CaMnN₃Ti [C2/c, No. 15] by r2SCAN => largest site-resolved magnetic moment 2.95 Bohr magnetons, magnetization 0.00 T, energy change from FM to the most stable non-FM ordering -170 meV per magnetic atom
AgCaF₄ [I4/mcm, No. 140] by HSE06 => calculated energy band gap 3.21 eV
AlP₄Ti₃ [P6̄m2, No. 187] by r²SCAN+rVV10 => formation energy per atom -1.11 eV atom⁻¹
calcium selenite [R3c, No. 161] by diffusion Monte Carlo on cohesion (with LDA's fixed nodes) => cohesive energy E_coh from diffusion quantum Monte Carlo 4.48 eV atom⁻¹
Au₂Ca₂O₃ [Cmme, No. 67] by r2SCAN => formation energy per atom -1.84 eV atom⁻¹
HgMg₂O₃ [R3̄m, No. 166] by r2SCAN => formation energy per atom -2.09 eV atom⁻¹
AsCuMg [Pnma, No. 62] by r2SCAN => calculated density 5.56 g/cc, formation energy ΔE_cp relative to the most competing phases 15 meV per atom, cohesion energy 3.26 eV atom⁻¹, density of states at the Fermi energy 0.01 per eV per atom
Fe7As17 [C2/m] by r2SCAN => bulk modulus B_0 108 GPa
ClSV [F4̄3m, No. 216] by HSE06 => calculated energy band gap 1.83 eV
(110) Co₂HfTa surface [Fm3̄m, No. 225] by r2SCAN => work function φ 4.22 eV
Ag2TeO3 [P21/c], (111) surface by r2SCAN => surface formation energy 0.37 J m⁻²
Mn₂Pd [Cmcm, No. 63] by r2SCAN => net spin moment 0.00 μB/atom
Ba3Ca4Gd3Lu3NiTe12 [R3] by HSE06 => calculated E_g (direct) 0.45 eV
Al3C2N [P3m1] by r2SCAN => calculated density 3.02 g/cc, formation energy ΔE_cp relative to the most competing phases 99 meV per atom, cohesion energy 5.71 eV atom⁻¹
(001) N₈NiTi₇ surface [P2₁/m, No. 11] by r2SCAN => surface formation energy 1.17 J m⁻²
boron sulfide [Cc, No. 9] by r2SCAN => formation energy per atom -0.46 eV atom⁻¹; vs experiment: B2S3 (phase not stated): formation enthalpy = -240.6 kJ/mol, or -0.4987 eV/atom (298 K)